formula	symmetry	case	functional	remark	result
PdIn5	P4/mmm	+1.5% uniaxial strain along [110], other dimensions held	r2SCAN meta-GGA	-	density of states within about 0.2 eV of the Fermi energy 0.367 states/eV per atom; energy difference ΔE with respect to the unstrained lattice 1.332 meV per atom; stress along the uniaxial loading direction (positive for tension) 1.080 GPa
Ga₃TiW₂	Cmmm	-	MS-PBEl	-	density of states within about 0.2 eV of the Fermi energy 0.552 states/eV per atom
Cu₇Tl	Fm3̄m	-	r²SCAN-L	-	density of states within about 0.2 eV of the Fermi energy 0.245 states/eV per atom
O₆YZn₂	P3̄1m	cell parameters taken from YMn₂O₆	WC	doubtful: the cells may be in different spin or electronic states, so their differences needn't come from the stated change	density of states within about 0.2 eV of the Fermi energy 1.277 states/eV per atom